DFT results

LaRuSbO$_{6}$ (No. 149) / N12 / magnetic moment per atom: 0.22 μB/atom
K$_{4}$Cu$_{2}$AsSb (No. 38), neutral interstitial K, calculated in a cell of 32 atoms / r²SCAN / maximum host-atom displacement: 1.362 angstrom
SrAgP (No. 194) / HISS / computed bandgap energy: 1.24 eV
scheelite-type scandium vanadate(001) (No. 88), t$_{film}$ = 10.5 Å / PBEsol+U / electron affinity: 5.14 eV
CoPt, (10$\bar{1}$0) surface slab, ≈9-Å-thick layer / HSE06 / electronic density of states near the Fermi level (within about 0.2 eV): 0.367 states/eV per atom / DOS spin polarization near E$_{F}$: -23.47 % / largest local magnetic moment (spin contribution): 2.262 μ_B
Mo2 Se8 Ti1 W1 (No. 25), neutral Mo self-interstitial (Moᵢ), 24-atom cell, from the pure elements / optB86b-vdW (remark: doubtful: it includes the strain energy of another functional's geometry) / defect formation energy: 2.72 eV
TiMoSi (No. 62), Re incorporated on the Mo sublattice, 1 out of 8 / MACE-MPA-0 (machine-learned potential) / energy of substitution: 0.00 eV
Rb3KGa4H4 (Pm) / SOGGA / enthalpy of formation: -0.15 eV/atom